Simulation summary

Task: estimate the r2SCAN+rVV10 result for the band of the O-H stretch of weakly hydrogen-bonded OH bonded to Si (the lower in wavenumber of 2 such; 2 modes per cell) at the reacting site before the step Mo(CO)6 → Mo(CO)5* + CO on low-cristobalite SiO2(101) (single-silanol coverage: 4.9 nm⁻²) (1.6 nm² supercell) (remark: such values missed their lab check in r2SCAN+rVV10; rough for a hydrogen-bonded group).
Answer: band position with Morse anharmonic correction 3499 cm^-1